Re at the Σ5 (310)/[001] symmetric tilt GB in body-centred cubic Mo, solute on the Mo site 2.1 Å away from the interface plane, boundary area of 0.78 nm² per solute atom
functional: r²SCAN
remark: this method missed its lab check
E_seg vs. substitutional solute in bulk Mo (E_seg < 0: segregation favored): -0.13 eV